{"formula": "In2Al6P5As3", "sg": "P3m1, #156", "case": "neutral indium-on-phosphorus antisite (InP) (site 5 of 5), 48-atom cell", "xc": "PBEsol", "remark": "doubtful: the moment doesn't fit the electron count, so bands are partly filled on this k-mesh", "total spin magnetic moment of the cell [Bohr magnetons]": 1.748, "maximum spin magnetic moment on a single atom [Bohr magnetons]": 0.229}
{"formula": "ilmenite-type CuVO3", "sg": "R-3, #148", "case": "lead at the vanadium position (Pb_V), 1 in 8", "xc": "PBEsol+U", "total spin magnetic moment of the cell [Bohr magnetons]": 1, "maximum spin magnetic moment on a single atom [Bohr magnetons]": 0.308}
{"formula": "Ca2LaTaO6", "sg": "Pc", "case": "Ag substituting for Ca (4-fold site), 1 in 8", "xc": "PBEsol", "total spin magnetic moment of the cell [Bohr magnetons]": 1, "maximum spin magnetic moment on a single atom [Bohr magnetons]": 0.366}
{"formula": "zinc-blende beryllium polonide", "case": "neutral polonium interstitial (Po_i), 32-atom cell", "xc": "LDA", "remark": "doubtful: the moment doesn't fit the electron count, so bands are partly filled on this k-mesh", "total spin magnetic moment of the cell [Bohr magnetons]": 0.960, "maximum spin magnetic moment on a single atom [Bohr magnetons]": 0.173}
{"formula": "AgAuAl2O4", "sg": "P-6m2, #187", "case": "neutral silver-on-aluminum antisite (AgAl), 32-atom cell", "xc": "SOGGA", "remark": "doubtful", "total spin magnetic moment of the cell [Bohr magnetons]": 0.101, "maximum spin magnetic moment on a single atom [Bohr magnetons]": 0.035}
{"formula": "K3WO3F3", "sg": "R3, #146", "case": "nitrogen at the oxygen position (NO), 1 in 9", "xc": "PBEsol", "total spin magnetic moment of the cell [Bohr magnetons]": 1, "maximum spin magnetic moment on a single atom [Bohr magnetons]": 0.549}
{"formula": "silver tricyanomethanide", "sg": "Ima2, #46", "case": "palladium at the silver position (PdAg), 1 in 4", "xc": "LDA", "total spin magnetic moment of the cell [Bohr magnetons]": 0.999, "maximum spin magnetic moment on a single atom [Bohr magnetons]": 0.591}
{"formula": "KSn2I5", "sg": "Fmmm", "case": "Al substituting for Sn, 1 in 8", "xc": "AM05", "total spin magnetic moment of the cell [Bohr magnetons]": 1.001, "maximum spin magnetic moment on a single atom [Bohr magnetons]": 0.194}
{"formula": "NbS2F2", "sg": "P-1, #2", "case": "neutral vacant fluorine site (VF) (site 1 of 2), 30-atom cell", "xc": "rVV10", "total spin magnetic moment of the cell [Bohr magnetons]": 1, "maximum spin magnetic moment on a single atom [Bohr magnetons]": 0.313}
{"formula": "Mg3CdSn2O8", "sg": "Imm2, #44", "case": "neutral cadmium-on-tin antisite (CdSn), 28-atom cell", "xc": "r2SCAN", "total spin magnetic moment of the cell [Bohr magnetons]": 2, "maximum spin magnetic moment on a single atom [Bohr magnetons]": 0.359}
{"formula": "CaScCuSe3", "sg": "Cmcm, #63", "case": "nickel at the copper position (NiCu), 1 in 6", "xc": "optB88-vdW", "total spin magnetic moment of the cell [Bohr magnetons]": 0.988, "maximum spin magnetic moment on a single atom [Bohr magnetons]": 0.571}
{"formula": "O1-nickel dioxide", "sg": "P-3m1, #164", "case": "bromine at the oxygen position (BrO), 5.56% Br", "xc": "optB88-vdW", "total spin magnetic moment of the cell [Bohr magnetons]": 1, "maximum spin magnetic moment on a single atom [Bohr magnetons]": 0.185}
{"formula": "FeIr3", "sg": "Pm-3m, #221", "case": "tin at the iridium position (SnIr), 1 in 24", "xc": "r2SCAN", "remark": "doubtful", "total spin magnetic moment of the cell [Bohr magnetons]": 30.46}
{"formula": "Cs2TaOCl5", "sg": "I4mm, #107", "case": "neutral vacant oxygen site (VO), 36-atom cell", "xc": "HSE06", "remark": "doubtful", "total spin magnetic moment of the cell [Bohr magnetons]": 2}
{"formula": "SrFe2OSe2", "sg": "Pmmn, #59", "case": "sodium at the strontium position (NaSr), 1 in 4", "xc": "r2SCAN", "remark": "not the ground state", "total spin magnetic moment of the cell [Bohr magnetons]": 33, "maximum spin magnetic moment on a single atom [Bohr magnetons]": 3.387}
{"formula": "WPt6Ni", "sg": "P4/mmm, #123", "case": "neutral vacant nickel site (VNi), 32-atom cell", "xc": "r2SCAN", "remark": "doubtful", "total spin magnetic moment of the cell [Bohr magnetons]": 4.682}
{"formula": "Mg3Cd3S5Te", "sg": "Cm", "case": "P substituting for S (site 3 of 5), 1 in 15", "xc": "mTASK", "remark": "doubtful", "total spin magnetic moment of the cell [Bohr magnetons]": 0.015, "maximum spin magnetic moment on a single atom [Bohr magnetons]": 0.143}
{"formula": "monoclinic Cu2SiS3", "sg": "Cc, #9", "case": "vanadium at the silicon position, 1 in 6", "xc": "r2SCAN", "total spin magnetic moment of the cell [Bohr magnetons]": 1, "maximum spin magnetic moment on a single atom [Bohr magnetons]": 1.312}
{"formula": "manganese disulfide", "sg": "Pm, #6", "case": "neutral vacant sulfur site (VS) (site 2 of 4), 24-atom cell", "xc": "LDA", "remark": "doubtful: a label or description may not fit the structure that was computed", "total spin magnetic moment of the cell [Bohr magnetons]": 1.579, "maximum spin magnetic moment on a single atom [Bohr magnetons]": 2.732}
{"formula": "scandium sesquisulfide", "sg": "Fddd, #70", "case": "copper at the scandium position (CuSc) (site 2 of 2), 1 in 16", "xc": "r2SCAN+D3(BJ)-ATM", "remark": "doubtful: the moment doesn't fit the electron count, so bands are partly filled on this k-mesh", "total spin magnetic moment of the cell [Bohr magnetons]": 1.5, "maximum spin magnetic moment on a single atom [Bohr magnetons]": 0.501}
{"formula": "CdZnI4", "sg": "P-4m2", "case": "Ga substituting for Zn, 1 in 4", "xc": "rVV10", "remark": "doubtful", "total spin magnetic moment of the cell [Bohr magnetons]": 0.101, "maximum spin magnetic moment on a single atom [Bohr magnetons]": 0.025}
{"formula": "ScIn2AlN4", "sg": "Amm2, #38", "case": "cadmium at the scandium position (CdSc), 1 in 4", "xc": "MS-B86bl", "total spin magnetic moment of the cell [Bohr magnetons]": 1, "maximum spin magnetic moment on a single atom [Bohr magnetons]": 0.212}
{"formula": "Ag2FeGeSe4", "sg": "Pm", "case": "Sb substituting for Ge, 1 in 4", "xc": "r2SCAN", "remark": "doubtful: the moment doesn't fit the electron count, so bands are partly filled on this k-mesh", "total spin magnetic moment of the cell [Bohr magnetons]": 0.888, "maximum spin magnetic moment on a single atom [Bohr magnetons]": 3.433}
{"formula": "plutonium(III) oxide", "sg": "P-3m1, #164", "case": "neutral vacant plutonium site (VPu), 30-atom cell", "xc": "HSE06", "total spin magnetic moment of the cell [Bohr magnetons]": 52, "maximum spin magnetic moment on a single atom [Bohr magnetons]": 4.154}
{"formula": "orthorhombic iron disilicide", "case": "tantalum at the iron position (TaFe) (site 2 of 2), 1 in 16", "xc": "r2SCAN", "total spin magnetic moment of the cell [Bohr magnetons]": 1, "maximum spin magnetic moment on a single atom [Bohr magnetons]": 0.654}
{"formula": "Ga4BP5", "sg": "R3m, #160", "case": "neutral vacant phosphorus site (VP) (site 1 of 5), 40-atom cell", "xc": "r2SCAN", "total spin magnetic moment of the cell [Bohr magnetons]": 1, "maximum spin magnetic moment on a single atom [Bohr magnetons]": 0.217}
{"formula": "tetragonal zircon BiVO4", "sg": "I41/amd", "case": "Gd substituting for Bi, 1 in 6", "xc": "r2SCAN", "total spin magnetic moment of the cell [Bohr magnetons]": 7.001, "maximum spin magnetic moment on a single atom [Bohr magnetons]": 6.752}
{"formula": "Fr2ZnTe2", "sg": "C2/c, #15", "case": "bismuth at the tellurium position (BiTe), 1 in 12", "xc": "LDA", "total spin magnetic moment of the cell [Bohr magnetons]": 1.002, "maximum spin magnetic moment on a single atom [Bohr magnetons]": 0.426}
{"formula": "α-PbO2-type stannic oxide", "case": "lutetium at the tin position (LuSn), 1 in 8", "xc": "AM05", "total spin magnetic moment of the cell [Bohr magnetons]": 0.998, "maximum spin magnetic moment on a single atom [Bohr magnetons]": 0.130}
{"formula": "Ga6AlSb7", "sg": "Cm", "case": "neutral Sb-on-Ga antisite (site 4 of 6), 42-atom cell", "xc": "r2SCAN", "remark": "doubtful", "total spin magnetic moment of the cell [Bohr magnetons]": 0.433, "maximum spin magnetic moment on a single atom [Bohr magnetons]": 0.057}
{"formula": "B20 ruthenium monosilicide", "case": "selenium at the ruthenium position (SeRu), 1 in 16", "xc": "r2SCAN", "total spin magnetic moment of the cell [Bohr magnetons]": 2, "maximum spin magnetic moment on a single atom [Bohr magnetons]": 0.223}
{"formula": "Li2TaNbO6", "sg": "P4mm", "case": "Mo substituting for Nb, 1 in 4", "xc": "PBEsol", "remark": "doubtful: the moment doesn't fit the electron count, so bands are partly filled on this k-mesh", "total spin magnetic moment of the cell [Bohr magnetons]": 0.778, "maximum spin magnetic moment on a single atom [Bohr magnetons]": 0.300}